First-principles data

[HSE06] an O vacancy with added N near the interface of SiO2 on Si(001) (model 3), 0.4 Å into the amorphous SiO2 from interface 1 (remark: one site in one model; the defect moves or rebonds away from this site; its rebonding leaves an atom further out short of a bond): net spin moment (charge state -1) = 0.00 μB, length of the N atom's shortest bond, to Si (charge state -1) = 1.729 Å, intrinsic atomic orbital (IAO) charge of the N atom (charge state -1) = -1.11 e
[HSE06] single P-for-Se substitution in a freestanding 2H-WSe2 monolayer strained in plane to εxx = εyy = +4% (remark: such sites, shapes and spins missed their lab check): net spin moment (charge -1) = 0.0 μB, distance from the P atom to its nearest neighbour, W (charge -1) = 2.46 Å, Bader charge of the P atom (charge -1) = -0.64 e